DFT (PBEsol) predicts that orthorhombic NiSBr in Pmmn, No. 59 has a density of states within about 0.2 eV of the Fermi level of 0.567 states/eV per atom.